Computed values

When Y in place of Hf paired with a vacancy of O at the 180° domain wall on (010) in polar orthorhombic (Pca21) Hf0.5Zr0.5O2 (with the tetragonal pattern reversed and the polar layers in register, which is locally Pbca, cations ordered in planes that alternate along c, charge +1, defect at (0, 0, 0) and (0.25, -0.25, -0.25) of the non-polar parent's cell, 3-fold O site, one defect per 53 Å² of wall) is calculated with PBEsol on r²SCAN+rVV10 geometries (remark: not checked against measurements; the defect partly reverses its neighbours; the defect changes its form as the wall passes; the defect's form is only metastable; uncorrected for its images' field, which can attract the wall), the magnitude of ΔE between the domains on either side of the wall is 0.103 eV.